DFT results

Calculations on strontium on the hafnium site paired with nitrogen on the oxygen site (Sr_Hf–N_O) in monoclinic HfO2 (space group P2_1/c) (net charge -1, at the O lattice position having 3 Hf atoms 2.04 to 2.14 Å away) with r2SCAN (remark: such values missed their lab check) yield an initial-state ΔE_B(O 1s), defective minus perfect crystal, for a single atom 3.1 Å from the defect centre (lower signed value of 2 site types there) of -0.60 eV, an initial-state O 1s core-level binding energy shift relative to the pristine crystal for an atom 3.1 Å from the defect center (higher value of 2 inequivalent site types at that distance) of -0.51 eV, an initial-state O 1s BE shift vs. pristine bulk (one atom, 3.5 Å from defect center) of -0.26 eV, an initial-state ΔE_B(O 1s), defective minus perfect crystal, for a single atom 3.9 Å from the defect centre (lower signed value of 2 site types there) of -0.71 eV and an initial-state O 1s core-level binding energy shift relative to the pristine crystal for an atom 3.9 Å from the defect center (higher value of 2 inequivalent site types at that distance) of -0.65 eV.

With rev-vdW-DF2, we obtain for atomic O on the Mo/Si-terminated tetragonal MoSi2(110) surface (most favorable site, 1.9 O atoms nm⁻²) (remark: this method missed its lab check on pure metals) a ΔE_O = E(O*) − E(*) − [E(H2O, gas) − E(H2, gas)] of -1.04 eV.

Calculations on the reaction O-Y(C5H5)2* + O3 → O-Y(C5H5)(C5H5O3)* (oxidant's insertion; following O-H* + YCp3 → O-Y(C5H5)2* + CpH; the grafted Y is bonded to one O and one OH of the surface) on α-cristobalite SiO2(101) with 4.9 single silanols per nm² (1.63 nm² cell) with r2SCAN+rVV10 (remark: not checked against measurements; one determinant describes ozone poorly) yield a ΔE‡ (from the adsorbed state) of 0.16 eV, a transition state energy with respect to the isolated reactants of -0.46 eV and a reverse activation energy of 0.72 eV.

Calculations on the band of the bend of SiH bonded to three Si (24 modes per cell) on hydrogen-terminated silicon (110) with one hydrogen atom on every surface atom (supercell cross-section 1.3 nm²) with r2SCAN+rVV10 (remark: not checked against measurements) yield an I_IR per cell (E ⊥ surface) of 14 km/mol.

With HSE06 at r2SCAN's lattice, we obtain for the oxygen vacancy paired with boron on the magnesium site (V_O–B_Mg) in Mg1 O1 (charge 0, Cs symmetry, local vibrational mode: the highest of 2) (remark: its lab check passed, but had no case like this) a ν_harm of 813 cm⁻¹.

With r2SCAN molecular dynamics, we obtain for the recoil ejection of AlF from the surface of initially bare Al(111), then modified (added F: 3.6 per nm²) (kick along the outward normal to the group AlF as a whole, which has 3 Al-Al and 2 Al-F bonds to the surface and whose Al lies 1.57 Å below the highest atom, 0.83 nm² cell at 0 K, one trajectory after a recoil of 5.645 eV) a sum of the sphere-projected local magnetic moments on the AlF at 223.54 fs of 0.00 Bohr magnetons.

With detailed balance with unit sticking on optB88-vdW//rev-vdW-DF2, we obtain for MoBr3 adsorbed on the Si-terminated Mo5Si3(110) surface (remark: the same calculation in rev-vdW-DF2 missed its lab check on binding energies) a log₁₀ of the desorption rate coefficient in s⁻¹ at 200 °C of -34.7, a log₁₀ of the desorption rate coefficient in s⁻¹ at 300 °C of -25.4 and a log₁₀ of the desorption rate coefficient in s⁻¹ at 400 °C of -18.9.

With r2SCAN ΔSCF on r2SCAN+rVV10 geometries, we obtain for an O atom (in C2H5O; bonded to C, and to Zr of the surface; accepting an H bond from O) of reacted EtOH (split into C2H5O (on Zr) and H (on O)) on clean monoclinic ZrO2(001) slab (adsorbed at a surface density of 0.93 × 10¹⁴ per cm²) (remark: its lab check passed, but had no case like this; the surface is metastable, as it has a lower form; other products may be lower) an O 1s BE (vs. E_vac of the adsorbate-free surface, one-point calibration to experiment) of 536.58 eV, an O 1s chemical shift referenced to the substrate's own O 1s line of 0.90 eV, a ΔBE_initial(O 1s) vs. substrate peak of 0.16 eV and a screening component of the substrate-referenced oxygen 1s binding-energy shift of 0.74 eV.

Calculations on a lone H ad-atom on Fe(100) with RPBE yield a shortest distance to an Fe atom at the most stable adsorption site of 1.72 Å, a Δz from the clean surface's topmost atom, at the most stable binding site of 1.23 Å, a QTAIM (Bader) charge at the minimum-energy site of -0.41 e and an unsigned Hirshfeld spin moment of the adatom in its ground-state adsorption site of 0.00 Bohr magnetons.

Calculations on CHC(O)CCHCO* → CHC(O)CCHC* + O* on Ir(100) with RPBE//rev-vdW-DF2 (remark: not checked against measurements) yield a surface reaction energy ΔE, each adsorbate in its own cell of 0.27 eV.

With RPBE ΔSCF on r2SCAN+rVV10 geometries, we obtain for a surface Ti atom (bonded to 5 N, and to Cl of the adsorbate; level with the adsorbate-free surface's top heavy atom; one of 3 alike) beside intact adsorbed MoOCl4 on clean TiN(100) surface (adsorbed at a surface density of 0.86 × 10¹⁴ per cm²) (remark: its lab check passed, but had no case like this; partly dissociated, with a bond stretched by over 18%; may be in another magnetic state; its calibration, in a metal, may not carry over; may include a change of magnetic state) a BE(Ti 2p3/2) relative to the Fermi edge with single-line experimental calibration of 454.63 eV.

Calculations on N* on Al-terminated NiAl(100) (most favorable site, 1.5 N atoms nm⁻²) with rev-vdW-DF2 yield a maximum host-atom displacement of 0.27 Å and an energy cost of distorting the host lattice of 0.16 eV.

With r2SCAN, we obtain for an O atom (bonded to 1 Ga and 2 Zn; to 1 Ga and 3 Zn without the defect; 2.35 Å from the defect) at an O vacancy holding two H (charge 0; as two H on metals; the missing O was bonded to 2 In and 2 Zn; nearest metals In at 2.0 Å, Zn at 2.0 Å, Zn at 2.2 Å, In at 2.7 Å and Ga at 3.3 Å) in InGaZnO4 (amorphous, quench rate = 3 K/ps) (remark: such values missed their lab check; a learned potential made the glass) a C_Q (e²qQ/h) of ¹⁷O of 5.27 MHz and an asymmetry η_Q of the quadrupole coupling tensor of 0.55.

Calculations on polar orthorhombic ZrO2 (space group Pca2_1) with 6.25% of the cations replaced by Y and 3.12% by Mo (zero stress, single Zr29Y2MoO64 SQS, single domain, axis 1 ∥ long axis, axis 3 ∥ P (fluorite reference)) with r2SCAN+rVV10 yield a frozen-ion piezoelectric stress coefficient e33 of 0.65 C/m², an internal-strain contribution to the piezoelectric constant e33 of -2.54 C/m² and a C33 at fixed internal atomic coordinates of 419 GPa.

With r2SCAN+rVV10//rev-vdW-DF2, we obtain for the reaction AlH(acac)* → AlH* + acac* on Al-terminated Ni2Al3(10-11) (acac: acetylacetonate) (remark: the same calculation in rev-vdW-DF2 missed its lab check) a forward activation barrier from the adsorbed reactant of 1.14 eV.

Calculations on S2 Zr1 (space group P-3m1) (1T, (0001)[1-100] shear, other stresses relaxed) with r2SCAN+rVV10 (remark: the indices depend on the axes' setting, which may be turned 180° about c from the usual one) yield an effective elastic constant of the slowest sound wave at shear strain γ = 8.8% of 0.3 GPa.

Calculations on an In atom (bonded to 5 O; 3.08 Å from the defect) at interstitial H (charge -1; as H on metal; nearest metals Zn at 1.7 Å, Ga at 1.9 Å, Ga at 2.8 Å, In at 2.8 Å and Zn at 2.9 Å) in amorphous In-Ga-Zn-O (In:Ga:Zn = 1:3:6) with r2SCAN (remark: such values missed their lab check, which had only other elements; a learned potential made the glass; usually not the lowest form at this charge) yield a nuclear quadrupole interaction constant C_Q(¹¹⁵In) of 109 MHz and an asymmetry η_Q of the quadrupole coupling tensor of 0.37.

With r2SCAN ΔSCF on HSE06 geometries, we obtain for an O atom (bonded to 2 Zn at 1.92 to 1.97 Å and 2 In at 2.13 to 2.35 Å; 5.0 Å from the defect's centre; 2.9 Å into the amorphous InGaZn4O7 from the interface) at an O vacancy (charge 0; 0.6 Å into the amorphous InGaZn4O7 from the interface) in a stack of HfO2 on InGaZn4O7 (both amorphous) (remark: atoms' shifts narrowly missed their lab check; one small model of the interface) an oxygen 1s binding energy minus its average over the interior of the amorphous InGaZn4O7 lacking the defect of -0.48 eV.

Calculations on an O atom (bonded to 5 Zn; 2.00 Å from the defect) at an O vacancy (charge +2; the missing O was bonded to 4 Zn; nearest metals Zn at 1.9 Å, Zn at 2.0 Å, Zn at 2.3 Å, Zn at 2.4 Å and Ga at 2.9 Å) in non-crystalline Ga-Zn oxide of metal composition Ga:Zn = 1:5 with r2SCAN (remark: not checked against measurements; a learned potential made the glass; without the cell's charged background, about 0.2 eV higher per unit of positive charge; with the core hole its sign may differ) yield an initial-state O 1s core-level binding energy shift relative to the O average in the defect-free film of 0.04 eV and an initial-state O 1s core-level binding energy shift relative to the same atom in the defect-free structure of 0.32 eV.

Calculations on an Al atom (bonded to 3 C, and to N of the surface) of intact adsorbed AlEt3 on bare GaN(10-10) (coverage 1.01 per nm²) with PBEsol ΔSCF on r2SCAN+rVV10 geometries (remark: its lab check passed, but had no case like this; its calibration, in a metal, may not carry over; at best metastable, as a reacted form is lower) yield an Al 2p3/2 BE (vs. E_vac of the adsorbate-free surface, one-point calibration to experiment) of 77.93 eV.

Calculations on a Zn atom (bonded to 4 O; 2.46 Å from the defect) at interstitial H (charge +1; as a hydroxyl; nearest metals Zn at 2.5 Å, Zn at 2.5 Å, Zn at 2.7 Å, Zn at 2.7 Å and In at 2.8 Å) in non-crystalline In-Zn oxide of metal composition In:Zn = 1:2 with r2SCAN (remark: such values missed their lab check; a learned potential made the glass) yield a zinc-67 quadrupolar coupling C_Q of 16.9 MHz and an asymmetry η_Q of the quadrupole coupling tensor of 0.28.

With PBEsol on HSE06 geometries, we obtain for fluorine on the oxygen site paired with fluorine on the oxygen site (F_O–F_O) in theta-Al2O3 (space group C2/m) (charge -1, spin 1/2, on the O site with 3 Al at a mean 1.83 Å and the O site with 3 Al at a mean 1.79 Å, about C1 symmetry, nucleus: F with 2 Al at 1.81 to 1.82 Å, part of the defect, 3.0 Å from the atom with the most spin) (remark: in a test radical the isotropic part was over 25% off the all-electron value) an a_iso(¹⁹F) of 31.7 MHz and an anisotropic hf coupling A_aniso of ¹⁹F (A∥ = A_iso + 2A_aniso) of 5.91 MHz.

Calculations on S on C's site in C (space group Fd-3m) (net spin 1 μB at charge +1 and 0 μB at charge 0) with DD-r2SCAN (remark: such values missed their lab check) yield a vertical emission energy for radiative electron capture at charge state +1 of 1.07 eV, a Franck-Condon photoionization energy for electron release from charge 0 of 2.16 eV, a vertical emission energy for radiative capture of a hole by the defect in charge state 0 of 3.42 eV and a vertical absorption energy for exciting a valence band electron to the defect at charge +1 of 4.52 eV.

Calculations on the Si–Si bond-breaking reaction between OH⁻ and Si(OH)3-Si(SiH3)(GeH3)2, a cluster model for SiGe, in water (1 M etchant, 3 more waters treated explicitly, associative channel) with PBE0-D3(BJ)/SMD//B3LYP-D4 (remark: this method missed its lab check; in ωB97M-V/SMD it lies below a neighboring minimum, so is no barrier from that side) yield a G(TS2) − G(separated reactants) for the Si–Si bond-breaking step at 25 °C of 8.8 kJ mol⁻¹.

Calculations on adsorbed HCl splitting into Cl* and H* on the Ni/Si-terminated NiSi (111) facet precovered with 6.9 Cl per nm² (cell cross-section 1.16 nm^2) with rev-vdW-DF2 yield a breaking Cl-H bond distance at the TS of 1.64 Å, a magnitude of the TS imaginary frequency with the slab atoms held fixed of 879 cm⁻¹, a transition-state net Bader charge of the adsorbate of -0.23 e and a zero-point energy correction to the forward activation energy of -0.11 eV.

Calculations on Al(CH3)3* → Al(CH3)2* + CH3* on Al/Rh-terminated RhAl(110) with 15.8 Rh/nm² preadsorbed (cell cross-section 1.01 nm^2) with optB88-vdW//rev-vdW-DF2 (remark: the same calculation in rev-vdW-DF2 missed its lab check on clean surfaces' barriers; only an estimate, as no saddle converged; further bonds break past the saddle) yield an E_a,app (from the gas-phase reactant) of -2.42 eV.

Calculations on B on Ga's site next to Sn on Ga's site in zinc-blende GaAs (space group F-43m) (charge +1, Cs symmetry, local vibrational mode: the 2nd highest of 3) with HSE06 at r2SCAN's lattice yield a harmonic mode frequency ω (64-site supercell, Brillouin zone sampled at one point) of 533 cm⁻¹.

With PBEsol on rescaled r2SCAN geometries, we obtain for an added fluorine atom in amorphous Ta50C25N25 (in one cell, at the highest saddle of the easiest endless path, with nearby atoms Ta 2.10, Ta 2.16, N 2.23, N 2.25, Ta 2.40, Ta 2.57 Å away, without zero-point energy) (remark: not checked against measurements; a site's energy may be too low, if the glass itself settled; a most stable site has a host atom moved to another place, and a lower one may have been missed; an unconverged hop may be higher; for H in metallic glasses such barriers are mostly above the measured ones; a learned potential made the glass) an E_a,diff of 3.45 eV.

Calculations on a Pca2_1 Hf0.5Zr0.5O2(001) ferroelectric capacitor with Si-terminated CoSi2(001) electrodes under short-circuit boundary conditions (8 cation planes thick, ordered alloy, fluorite-type CoSi2 strained to fit the film, abrupt single-domain model, polarization counted from cubic fluorite, with 1/2 O added for each outermost cation at its top interface) with PBEsol on r2SCAN+rVV10 geometries (remark: not checked against measurements; the electrode is strained by up to 5.1%; such voltages were far off in lab checks, mostly with the wrong sign) yield a built-in potential V_bi (n-type Schottky barrier at the top electrode minus that at the bottom, at D = 0) of 0.24 V.

With r2SCAN, we obtain for a Zn atom (bonded to 3 O; to 4 O without the defect; 2.47 Å from the defect) at an O vacancy (charge 0; the missing O was bonded to 1 Ga and 3 Zn; nearest metals Zn at 1.6 Å, Ga at 1.7 Å, Zn at 2.3 Å, Zn at 2.5 Å and In at 3.2 Å) in amorphous In-Ga-Zn oxide (In:Ga:Zn = 3:2:1) (remark: not checked against measurements; a learned potential made the glass; with the core hole its sign may differ) an initial-state Zn 1s core-level binding energy shift relative to the Zn average in the defect-free film of 0.48 eV and an initial-state Zn 1s core-level binding energy shift relative to the same atom in the defect-free structure of 0.81 eV.

Calculations on CH3OH* dissociation into CH3* and OH* on O-precovered Ru(0001) (11.8 O/nm²) (cell cross-section 1.02 nm^2) with RPBE//rev-vdW-DF2 (remark: the barrier may be too high, as the path starts above the reactants' lowest state) yield a forward activation barrier from the adsorbed reactant of 2.48 eV, a reverse E_a relative to isolated adsorbed products of 1.89 eV, an E_a,app (from the gas-phase reactant) of 2.50 eV and a transition-state destabilisation relative to the clean surface, both energies referenced to the gas (positive = less stable) of 0.80 eV.

Calculations on the etch step (*Ge)(*GeH)GeI2 + I(g) → (*Ge)GeI3 + *GeH• (I• breaking the Ge-Ge chain bond; once the site has reacted with 1 HI) on Ge(110) with one H bonded to every outermost Ge atom (1.36 nm^2 surface supercell) with RPBE//r2SCAN+rVV10 (remark: not checked against measurements; other bonds change too; without the halogen atom's spin-orbit coupling) yield a reaction energy ΔE_r from the isolated reactants to the product of -2.08 eV.